cubic SrTiO3 in Pm-3m by DD-r²SCANH with spin-orbit coupling -> lowest direct band-to-band transition energy minus band gap in DD-r2SCANH 0.34 eV
Zn2SiO4 phase IV, Cr atom occupying a Si lattice site (CrSi) by the study of a defect (r²SCAN, against HSE06's band edges) -> defect formation energy (DFE) with EF at the center of the band gap, under defect-favoring growth conditions 1.07 eV